DFT results

amorphous InGaZnO_x (In/Ga/Zn molar ratio 2/3/1), In atom (bonded to 5 O; to 6 O without the defect; 2.52 Å from the defect) at an O vacancy holding one H (charge +1; as H on metal; the missing O was bonded to 1 In and 2 Ga; nearest metals Ga at 1.6 Å, In at 2.5 Å, Ga at 2.8 Å, Ga at 2.8 Å and In at 3.2 Å) by r2SCAN (remark: such values missed their lab check, which had only other elements; a learned potential made the glass; includes a lasting rearrangement of the glass) → QCC C_Q for In-115 335 MHz, asymmetry ηQ of the quadrupole coupling tensor 0.43
elementary step CH₃CH₂I* → C₂H₅* + I* on CH₂CHCH₂-covered Ru(0001) with 2.9 preadsorbed CH₂CHCH₂ per nm², A = 1.02 nm² by harmonic transition-state theory on r2SCAN+rVV10//rev-vdW-DF2 (remark: the same calculation in rev-vdW-DF2 missed its lab check on clean surfaces' barriers; the program warned about an electronic state; any barrier to entering the layer is left out) → decadic logarithm of the reactive sticking coefficient at 300 °C in the absence of blocking by the layer 0.0